## TiNiCuZn (F-43m)
DFT-PBEsol results
resistivity ρ at 300 K: 51.7 uOhm cm

## vanadium phosphide (P63/mmc), wurtzite-type initial configuration
DFT-PBEsol results
remark: doubtful: two programs disagree under PBEsol
resistivity ρ at 300 K: 35.3 uOhm cm

## Sc2Ru3Ga (Cmmm), on the lattice of Sc2Ru3Sn
DFT-PBEsol results
resistivity ρ at 300 K: 23.0 uOhm cm

## Hf2Zr3NbN6 (P-62m)
DFT (r2SCAN) results
resistivity ρ at 300 K: 24.1 uOhm cm

## CaNiAsN (P4/nmm)
DFT-PBEsol results
resistivity ρ at 300 K: 38.6 uOhm cm

## YAg2Al (P63/mmc), fixed YPd2Al cell
DFT (r2SCAN) results
resistivity ρ at 300 K: 19.4 uOhm cm

## MgZr3 (Cmcm)
DFT-PBEsol results
resistivity ρ at 300 K: 105.4 uOhm cm

## TaV5 (Cmmm)
DFT-PBEsol results
remark: doubtful
resistivity ρ at 300 K: 37.7 uOhm cm